Computed values

BaSnSb2(110) slab (I4/mcm), terminated by half a layer of Ba over Sb by r2SCAN+rVV10 => work function 2.47 eV
HoFe4Al8(110) slab (I4/mmm), terminated by half a layer of Fe over 2 Al by r²SCAN => tensile surface stress averaged over directions 0.8 N/m
Bi5O7F (P-1) by r2SCAN+rVV10 => layer electron affinity 1.52 eV, layer thickness between outermost nuclei 7.08 Å, layer spacing in the crystal 8.47 Å, shortest contact between layers 2.97 Å
La2ZnPdO6 (P2_1/c), N dopant on an O site, Wyckoff position 4e at (0.26, 0.71, 0.04), chemical potentials fixed by the host's decomposition products by r2SCAN with HSE06 band edges => formation energy with Fermi level in mid gap 4.49 eV
HfZrO4 (Pc), Pd migration by the interstitial mechanism, ordered ferroelectric, charge 0 by r²SCAN => migration barrier (along [1 0 0]) 0.96 eV, upper bound on the migration barrier (within the (0 1 0) plane) 1.12 eV, upper bound on the migration barrier (in all three dimensions) 2.21 eV
Be2GeSiP4 (I-4), Al dopant on a Ge site, at the defect's most favorable μ limit by r2SCAN with HSE06 band edges => formation energy with Fermi level at valence band top (charge 0) 1.05 eV, formation energy with Fermi level at valence band top (charge -1) 1.11 eV
ScxSr1−xGe (x = 0.733) (Cmcm), random solid solution by r²SCAN => volume 21.4 Å³/atom
ordered Ga1.5Al0.5O3 (P-1), Si dopant on an Al site by HSE06 => transition level above valence band (+1/0) 4.59 eV, transition level below conduction band (+1/0) 0.04 eV
LuCu5 (F-43m), (111) surface, ending in Cu over Cu and Lu by r²SCAN => work function 4.43 eV
β-GaS, Br dopant on a S site by HSE06 => transition level above valence band (+1/0) 1.72 eV, transition level below conduction band (+1/0) 0.68 eV, transition level above valence band (0/-1) 1.98 eV, transition level below conduction band (0/-1) 0.42 eV
hexagonal GeO2, N dopant on an O site complexed with a H interstitial by HSE06 (remark: shallow levels aren't counted) => highest stable charge 2 e, lowest stable charge 0 e
ScGaO3 (P63cm), (21-30) surface, ending in half a plane of O over 0.5 Ga (out of ScGaO), half a plane of O, ScGa0.5O2 (out of ScGaO3) and ScGaO3, from the bulk band edges by HSE06 => ionization energy 7.30 eV
Ba2ZrS4 (I4/mmm), Nb on Zr's site by DD-RSH-CAM (remark: further charges may be stable; The perfect crystal gains by a distortion that a defect or a carrier set off in another calculation, so it is probably unstable at 0 K, and these numbers are for the undistorted form) => transition level above valence band (+1/0) 1.25 eV, transition level below conduction band (+1/0) 0.47 eV
quartz (SiO2) (P3_221), As dopant on a Si site complexed with a C dopant on an O site by PBE0 (remark: As_Si–C_O can rearrange into a lower defect) => transition level above valence band (0/-1) 5.66 eV
ordered Mg0.125Zn0.875O (P3m1), Mg-on-Zn antisite defect, 1b site (1/3, 2/3, 0.5), under the growth conditions most favorable for the defect by r2SCAN with HSE06 band edges => formation energy with Fermi level at valence band top (charge 0) 0.10 eV
Ni3Pt(001) slab (Pmmm), terminated by half a layer of Ni over Ni and Ni and, on the other side, terminated by half a layer of Ni over Pt by r²SCAN => mean surface energy 2.35 J/m², mean tensile surface stress averaged over directions 2.5 N/m
Sr2Au3GaAl4(001) slab (P-4m2), terminated by half a layer of Sr over Au and, on the other side, terminated by half a layer of Sr over Al by r²SCAN => mean surface energy 1.16 J/m², mean tensile surface stress averaged over directions 0.0 N/m
AgCuCdSiTe4 (I-4), H interstitial by r2SCAN+rVV10 with HSE06 band edges => transition level above valence band (+1/-1) 0.45 eV, transition level below conduction band (+1/-1) 0.72 eV
CsCuBr3(001) slab (C222_1), terminated by Br over Cu, from the bulk band edges by r2SCAN+rVV10 => electron affinity 6.44 eV
FeO (C2/c), (10-1) surface, ending in FeO over FeO, from the bulk band edges by r2SCAN+U => ionization energy 4.17 eV
Sr6Y2Al4O15 (C2), interstitial H, in the growth that favours it most by r2SCAN with HSE06 band edges => formation energy with Fermi level at valence band top (charge +1) -2.27 eV, formation energy with Fermi level at valence band top (charge -1) 5.32 eV
cubic Sc2O3 (Ia-3), Si on Sc's site next to a vacancy of O by HSE06 => transition level above valence band (+3/+2) 3.71 eV, transition level below conduction band (+3/+2) 1.99 eV, transition level above valence band (+2/+1) 4.11 eV, transition level below conduction band (+2/+1) 1.59 eV, transition level above valence band (+1/-1) 4.76 eV, transition level below conduction band (+1/-1) 0.94 eV
2H beta-CuSCN, Mg dopant on a Cu site, assuming phase equilibrium with the bulk decomposition products by r2SCAN with HSE06 band edges (remark: further charges may be stable) => formation energy with Fermi level in mid gap 1.40 eV
titanite-type CaGe2O5(110) slab (C2/c), terminated by O over CaGeO, from the bulk band edges by HSE06 => electron affinity 4.02 eV
rock-salt BaTe(100) slab (Fm-3m), terminated by BaTe over BaTe, from the bulk band edges by r2SCAN+rVV10 => electron affinity 2.66 eV; vs expt.: BaTe (cubic, Fm-3m): electron affinity = 1.43 eV (298 K)
Ta4Nb5In(101) slab (P4/mmm), terminated by TaNb over TaNb and NbIn by r²SCAN => surface energy 2.40 J/m2
Sr2TaN3 (C2/c), Ta vacancy by r2SCAN with HSE06 band edges => zero phonon line (electron capture at charge +1) 1.83 eV, relaxation energy (electron capture at charge +1) 1.09 eV, emission peak if radiative (electron capture at charge +1) 0.74 eV, emission width at 300 K (electron capture at charge +1) 0.62 eV
TaNiGe(001) slab (Pnma), terminated by Ni over Ge by r²SCAN => outer atoms move out from slab middle (Ni) -0.17 Å
Y4Ga2O9 (P2_1/c), Ga vacancy, 4e site (0.09, 0.67, 0.39) by r2SCAN with HSE06 band edges (remark: further charges may be stable) => unpaired electrons (charge -3) 0.00
TaW(111) slab (Fd-3m), terminated by Ta over W by r²SCAN => outer atoms move out from slab middle (Ta) -0.20 Å
Y2MgSe4 (Fd-3m), Se vacancy by HSE06 (remark: further charges may be stable) => transition level above valence band (+2/+1) 1.96 eV, transition level below conduction band (+2/+1) 0.21 eV, transition level above valence band (+1/0) 2.10 eV, transition level below conduction band (+1/0) 0.06 eV
Ca2CrNbO6 (P21/c), (001) surface, ending in Ca2O2 over 2 O and, on the other side, ending in 2 O over CrNb by r2SCAN+U => mean surface energy 1.42 J/m², filled surface states above valence top 0.59 eV, mean tensile surface stress averaged over directions 0.9 N/m